[LDA] PdN2F14 in #87, +4.5% biaxial strain in the (001) plane: strain energy per atom = 4.484 meV atom⁻¹, avg. in-plane stress (+ = tension) = 1.617 GPa
[GGA-PBEsol] LuFeSi in #63: bulk modulus B = 132 GPa
[GGA-PBEsol] Cu2ZnSnS4 in #40: density of states N(E) averaged over approximately E_F ± 0.4 eV = 0.301 states/eV per atom
[HSE06@PBE] Al4CO4 in #36, +1.5% uniaxial strain along [001], other dimensions held: calculated minimum direct band gap = 5.171 eV